At the PET-MAD-S 1.6 (machine-learned potential) level, a neutral Si-site vacancy in Sr₅Si₂As in I4/mcm, #140 (32-atom supercell, elemental reference states) shows a defect formation energy of 2.08 eV. At the GGA-PBEsol level, the Fe₃Sc₂Si(101̄0) surface in P6₃/mmc, #194 (8.5 Å thick layer) shows a net moment of 0.79 μB/atom. According to GGA-PBEsol, a neutral B interstitial defect in Ti₅Se₈ in C2/m, #12 (26-atom supercell) has a density of states within about 0.4 eV of the Fermi level of 0.599 states/eV per atom. According to HSE12s, the Ir₃Sc₄(0001) surface in R3̄m, #166 (7.3 Å thick layer) (remark: doubtful: it includes the strain energy of another functional's geometry) has a surface energy of 1.16 J/m2. According to r²SCAN, the SnAuAs(1 0 0) surface in C2, #5 (6.7 Å thick layer) has a surface energy of 0.44 J/m2. At the r²SCAN level, Si-site W in Mn5Si3-type Y₅Si₃ (1 out of 12) shows a density of states within about 0.4 eV of the Fermi level of 0.605 states/eV per atom. According to PET-MAD-S 1.6 (machine-learned potential), the (0001) surface of Y2Pd6B in R-3m (4.6 Å film) (remark: doubtful) has a surface energy of 1.32 J/m2. According to r²SCAN, Ni₂Ru₅FeCo₈ in I4̄2m, #121 (remark: doubtful) has an energy of formation of 0.14 eV/atom. At the HSE level, the NiRu₂Mo₃(112̄0) surface in P6̄m2, #187 (4.1 Å thick layer) shows a calculated band gap of 0.00 eV. According to optB88-vdW, CuPdLaCa in Pm, #6 has a density of states within about 0.4 eV of the Fermi level of 0.686 states/eV per atom. According to r²SCAN, a neutral W-on-Ta antisite in TaW4 in I4/m (25-atom cell) has a mean outward shift of the defect site's first shell of neighbours of -0.017 Å and a largest shift of a host atom of 0.018 Å. According to HSE, a neutral Mg-site vacancy (next to 2 Al and 10 Mg) in SnAlMg₁₄ in P312, #149 (48-atom supercell, elemental reference states) (remark: doubtful: it includes the strain energy of another functional's geometry) has a defect formation energy of 0.66 eV.